Q: What does r2SCAN on r2SCAN+rVV10 geometries give for a substrate-free film comprising 4 (111) cation planes of the cubic ZrO$_{2}$ crystal (P$\bar{4}$3m) (bare slab, symmetry preserved) (remark: not checked against measurements; keeps its phase only while its symmetry is held)?
A: The surface energy (mean of both faces) is 1.16 J/m², the energy relative to the bulk monoclinic (P21/c) phase is 521.4 meV per cation and the magnitude of the difference between its faces' vacuum levels is 0.06 eV.

Task: estimate the r2SCAN on r2SCAN+rVV10 geometries result for a freestanding (101)-oriented tetragonal Hf$_{0.5}$Zr$_{0.5}$O$_{2}$ (P42/nmc) thin film with a thickness of 2 cation layers (Miller indices referred to a 3.6 × 3.6 × 5.2 Å cell, alternating Hf and Zr planes, 4 H$_{2}$O adsorbed per 45 Å² cell on each surface) (remark: the same calculation in r2SCAN+rVV10 missed its lab check).
Answer: surface energy (mean of both faces, relative to the crystal and free H2O at 0 K) -0.35 J/m² and energy change from the bare film (per H2O taken up, negative if favorable) -1.103 eV

Q: What does PBEsol on r2SCAN+rVV10 geometries give for a free-standing (001) film of 4 cation layers cut from polar orthorhombic (Pca21) HfO2 (polar axis c, with 1 × (F⁻ added on the positive face and O replaced by F on the negative face) per 26 Å² cell) (remark: not checked against measurements)?
A: The surface energy (mean of both faces, relative to the crystal and free HF and H2O at 0 K) is 1.10 J/m², the energy relative to the bulk monoclinic (P21/c) phase and free HF and H2O at 0 K is 508.9 meV per cation, the energy of the crystal that it was cut from relative to the bulk monoclinic (P21/c) phase is 60.0 meV per cation and the vacuum level at the polarization's positive face minus that at its negative face is -1.02 eV.

Q: What does PBEsol on r2SCAN+rVV10 geometries give for a free-standing (001) film of 6 cation layers cut from brookite (Pbca) TiO2 (indexed on a 9.2 × 5.4 × 5.1 Å cell, at -2% biaxial strain, bare) (remark: not checked against measurements)?
A: The surface energy (mean of both faces, relative to the equally strained crystal) is 1.06 J/m² and the magnitude of the difference between its faces' vacuum levels is 0.00 eV.

Task: estimate the r2SCAN+rVV10//rev-vdW-DF2 result for the (101) surface of Rh2Si (Pnma) (outer planes as cut: Rh/Si/Rh/Rh at depths of 0.0/0.4/0.6/0.8 Å, axes: 5.5 × 3.9 × 7.4 Å) (remark: not checked against measurements).
Answer: surface energy 2.74 J/m²

Q: What does optB88-vdW//rev-vdW-DF2 give for the (102) face of tetragonal vanadium trialuminide (I4/mmm) (axes: 3.8 × 3.8 × 8.3 Å) (remark: not checked against measurements)?
A: The surface energy is 2.01 J/m².

Q: What does PBEsol on r2SCAN+rVV10 geometries give for a free-standing (01-11) film of 6 cation layers cut from hexagonal (P-3m1) La2O3 (3.9 × 3.9 × 6.1 Å cell setting, 2×1 lateral supercell, uptake of 3 H$_{2}$O per 55 Å² of each surface) (remark: the same calculation in r2SCAN+rVV10 missed its lab check)?
A: The surface energy (mean of both faces, relative to the crystal and free H2O at 0 K) is -0.36 J/m² and the energy change from the bare film (per H2O taken up, negative if favorable) is -1.227 eV.

Task: estimate the rev-vdW-DF2 result for the (201) face of orthorhombic nickel monosilicide (Pnma) (outer planes as cut: Si/Ni/Ni/Si at depths of 0.0/0.1/0.9/1.0 Å, axes: 5.2 × 3.4 × 5.6 Å) (remark: not checked against measurements).
Answer: surface energy 2.28 J/m²

Q: What does one-shot HSE06 on r2SCAN+rVV10 orbitals and geometries give for an unsupported slab model of β-Ga$_{2}$O$_{3}$(100) built from 6 cation layers of the C2/m crystal (clean (2×1) slab, indexed to a 12.2 Å × 3.0 Å × 5.8 Å cell) (remark: not checked against measurements)?
A: The surface energy (mean of both faces) is 0.54 J/m² and the energy relative to the bulk β (C2/m) phase is 99.3 meV per cation.

Task: estimate the PBEsol result for the (311) face of cubic molybdenum (Im$\bar{3}$m) (vicinal to (211), no surface reconstruction) (remark: not checked against measurements).
Answer: surface energy 3.45 J/m²
When Mo (bcc, Im-3m) is measured, the mean surface energy is 2.2 J/m².

Q: What does LDA on r2SCAN+rVV10 geometries give for a free-standing (11-20) film of 6 cation layers cut from α (corundum, R-3c) Al2O3 (indexed on a 4.8 × 4.8 × 13.0 Å cell, with 1 NH3 taken up on each face per 36 Å² cell) (remark: not checked against measurements)?
A: The surface energy (mean of both faces, relative to the crystal and free NH3 at 0 K) is 1.34 J/m², the energy relative to the bulk α (corundum, R-3c) phase and free NH3 at 0 K is 248.1 meV per cation and the energy change from the bare film (per NH3 taken up, negative if favorable) is -2.356 eV.

Q: What does optB88-vdW//rev-vdW-DF2 give for the (310) surface of CuAl (C2/m) (outer planes as cut: Cu/Cu/Al/Cu at depths of 0.0/0.3/0.5/0.8 Å, axes: 12.1 × 4.1 × 6.9 Å) (remark: not checked against measurements)?
A: The surface energy (at mid-range chemical potentials) is 1.66 J/m².